- cubic C4Hf3Mg (space group Pm-3m): HISS compression modulus 215 GPa